{"formula": "wurtzite GaN", "sg": "P63mc", "case": "Li on Ga's site next to interstitial Be, charge +1, spin 1/2, about Cs symmetry, nucleus: Ga with 4 N at 1.93 to 1.95 Å, 1.95 Å from the atom with the most spin, mean of 2 alike", "xc": "r2SCAN on HSE06 geometries", "remark": "the isotropic part lacks core polarization; in a test radical the isotropic part was over 25% off the all-electron value", "A_iso(⁶⁹Ga) [MHz]": -99.0, "axial hyperfine coupling constant b of ⁶⁹Ga (with A∥ = a + 2b) [MHz]": 2.12}